DFT results

Crystal & Case & Functional & Remark & Energy relative to the free gas (at the transition state for passing through) [eV] \\
\hline
one Ar atom on free-standing graphene with a trivacancy & - & HSE06-D3(BJ) on r2SCAN+rVV10 geometries & r2SCAN+rVV10 missed its lab check on the few such cases measured; partly strain, at r2SCAN+rVV10's lattice constant & 4.65 \\
isolated CO2 molecule on free-standing 1L h-BN with an 16-atom pyrene-type pore whose 10 rim atoms are each bonded to one H & relaxed defect not equivalent on both faces, the upper face chosen by convention & r2SCAN+rVV10 & r2SCAN+rVV10 missed its lab check on the few such cases measured; only a gas that has settled in a well meets a barrier & -0.167 \\